Calculations on Si substituting for Al (next to 6 Al and 8 Ru) in Ru3PtAl4 [Pmmm] (1 in 16) with r²SCAN+SOC yield an average DOS within approximately ±0.4 eV of the Fermi level of 0.446 states/eV per atom. With TM, we obtain for an In-for-Al substitution (12-fold site) in CoAg2Al2 intermetallic [I4mm] (on 1 of 10 sublattice sites) an average DOS within approximately ±0.4 eV of the Fermi level of 0.439 states/eV per atom, a spin polarization near the Fermi level of -16.09 %, a total spin magnetic moment of the cell of 4.073 μ_B and a maximum site-projected spin moment of 0.908 μ_B.